Compound	Space group	System	Functional	Remark	Result
cubic Ag1 Au1 Mg1 Ti1	F$\bar{4}$3m, cubic	-	r2SCAN	-	density of states within about 0.2 eV of the Fermi energy 0.566 states/eV per atom; Fermi-surface average of v$_{F}$ 3.940 10⁵ m/s; intraband plasma frequency ω$_{p}$ (isotropic average) 3.709 eV; ρ × λ (directional average) 15.43 10⁻¹⁶ Ω m²
hexagonal Au3 Cu2 In1	P$\bar{6}$m2, hexagonal	fixed Au$_{3}$Ag$_{2}$In cell	AM05	doubtful	density of states within about 0.2 eV of the Fermi energy 0.305 states/eV per atom
tetragonal Al2 Mo1 Pt1	P4/mmm, tetragonal	(001)-plane biaxial strain: -2%	rSCAN	-	density of states within about 0.2 eV of the Fermi energy 0.720 states/eV per atom; Fermi-surface average of v$_{F}$ 2.978 10⁵ m/s; strain energy 3.044 meV atom⁻¹; average in-plane stress (σ$_{xx}$ + σ$_{yy}$)/2 (tensile > 0) -1.779 GPa
monoclinic ordered Nb$_{0.4}$Ta$_{0.6}$	C2/m, monoclinic	fixed Nb$_{2}$Mo$_{3}$ cell	BLYP	-	density of states within about 0.2 eV of the Fermi energy 1.394 states/eV per atom
trigonal As2 Ga1 In2 Sb1	P$\bar{3}$m1, trigonal	shear strain of +2.25% between the [0001] and [1$\bar{1}$00] directions	HSE06	-	density of states within about 0.2 eV of the Fermi energy 0.435 states/eV per atom
monoclinic Mo2 Re1 S1 Se5	Cm, monoclinic	(001)-plane biaxial strain: -2.4%, cell clamped out of plane	r²SCAN+rVV10	-	density of states within about 0.2 eV of the Fermi energy 0.404 states/eV per atom; strain energy 13.04 meV atom⁻¹; average in-plane stress (σ$_{xx}$ + σ$_{yy}$)/2 (tensile > 0) -4.728 GPa
tetragonal Ga1 Mo1 Ni2	P4/mmm, tetragonal	fixed MoNi$_{2}$Al cell	r2SCAN	-	density of states within about 0.2 eV of the Fermi energy 0.834 states/eV per atom; intraband plasma frequency ω$_{p}$ (isotropic average) 5.880 eV; ω$_{p}$ (basal plane) 6.190 eV; bare c-axis plasma frequency ω$_{p}$,c 5.204 eV; ρ × λ (directional average) 6.966 10⁻¹⁶ Ω m²; ab-plane ρ × λ 6.109 10⁻¹⁶ Ω m²
orthorhombic Pd2 W1	Immm, orthorhombic	-	HSE06	-	density of states within about 0.2 eV of the Fermi energy 0.409 states/eV per atom; Fermi-surface average of v$_{F}$ 6.645 10⁵ m/s
Ca2Pd3Au	R-3m	-	HSE06	-	density of states within about 0.2 eV of the Fermi energy 0.318 states/eV per atom; G$_{Hill}$ 38.41 GPa; modulus of elasticity (Hill average) 101.4 GPa; elastic constant C$_{11}$ 148.9 GPa; elastic constant C$_{12}$ 62.98 GPa; elastic constant C$_{13}$ 63.25 GPa
tetragonal Au4 Hf1	I4/m, tetragonal	-0.5% uniaxial deformation along [001]	r²SCAN+SOC	-	density of states within about 0.2 eV of the Fermi energy 0.240 states/eV per atom; strain energy 0.048 meV atom⁻¹; applied uniaxial stress (σ > 0 for tension) -0.165 GPa
tetragonal Al2 Co3 W1	P4/mmm, tetragonal	(001)-plane biaxial strain: +1.5%	HSE06	-	density of states within about 0.2 eV of the Fermi energy 0.174 states/eV per atom; strain energy 8.102 meV atom⁻¹; average in-plane stress (σ$_{xx}$ + σ$_{yy}$)/2 (tensile > 0) 7.319 GPa
Sr2Pd3	Immm	-	PBEsol	-	density of states within about 0.2 eV of the Fermi energy 0.363 states/eV per atom; G$_{Hill}$ 27.18 GPa; modulus of elasticity (Hill average) 72.26 GPa; intraband plasma frequency ω$_{p}$ (isotropic average) 3.132 eV; ρ × λ (directional average) 26.93 10⁻¹⁶ Ω m²; ν$_{H}$ 0.329
tetragonal Al3 Rh2 Ti1	P4/mmm, tetragonal	(001)-plane biaxial strain: +1.5%	r²SCAN+rVV10	-	density of states within about 0.2 eV of the Fermi energy 0.367 states/eV per atom; strain energy 4.722 meV atom⁻¹; average in-plane stress (σ$_{xx}$ + σ$_{yy}$)/2 (tensile > 0) 3.656 GPa
tetragonal Ca1 Li1 Pb1	I4/mmm, tetragonal	-	HSE06	-	density of states within about 0.2 eV of the Fermi energy 0.498 states/eV per atom
orthorhombic Ca1 Cu1 Ir1 La1	Amm2, orthorhombic	-	vdW-DF3-opt1	-	density of states within about 0.2 eV of the Fermi energy 0.550 states/eV per atom; Fermi-surface average of v$_{F}$ 4.156 10⁵ m/s
cubic In1 Te1	Fm$\bar{3}$m, cubic	shear strain of +1.5% between the [001] and [110] directions	MS1	-	density of states within about 0.2 eV of the Fermi energy 0.456 states/eV per atom; Fermi-surface average of v$_{F}$ 10.23 10⁵ m/s; strain energy 0.436 meV atom⁻¹; shear stress 0.265 GPa
tetragonal Co1 Mn2 Zn1	P4mm, tetragonal	under 2.5 GPa	PBEsol	doubtful	density of states within about 0.2 eV of the Fermi energy 0.958 states/eV per atom; Fermi-surface average of v$_{F}$ 1.456 10⁵ m/s; spin polarization ratio near the Fermi energy 62.94 %; largest on-site spin moment 2.138 μB
rhombohedral Al1 Ga1 La1 Pd1	R3m, rhombohedral	-	HSE06	-	density of states within about 0.2 eV of the Fermi energy 0.445 states/eV per atom; Fermi-surface average of v$_{F}$ 5.405 10⁵ m/s
tetragonal Pt2 Si1	I4/mmm, tetragonal	(100)-plane biaxial strain: +2.4%	r2SCAN	-	density of states within about 0.2 eV of the Fermi energy 0.235 states/eV per atom; Fermi-surface average of v$_{F}$ 11.48 10⁵ m/s; strain energy 12.49 meV atom⁻¹; average in-plane stress (σ$_{xx}$ + σ$_{yy}$)/2 (tensile > 0) 4.849 GPa
hexagonal Al2 La1 Rh3	P6/mmm, hexagonal	fixed LaAg$_{3}$Al$_{2}$ cell	HSE06	doubtful	density of states within about 0.2 eV of the Fermi energy 0.514 states/eV per atom
Hf3NbAl2	P-3m1	-	WC	-	density of states within about 0.2 eV of the Fermi energy 0.889 states/eV per atom
tetragonal Sc2 V1 Zn1	P4/mmm, tetragonal	fixed Sc$_{2}$NbZn cell	LDA	-	density of states within about 0.2 eV of the Fermi energy 1.314 states/eV per atom
tetragonal Cu1 Ga1 Ni2	P4/mmm, tetragonal	shear strain of +6.75% between the [110] and [001] directions	optB88-vdW	-	density of states within about 0.2 eV of the Fermi energy 0.333 states/eV per atom; strain energy 17.06 meV atom⁻¹; shear stress 6.863 GPa
RbErTe2	R-3m	on the lattice of KErTe2	PBEsol	doubtful	density of states within about 0.2 eV of the Fermi energy 1.653 states/eV per atom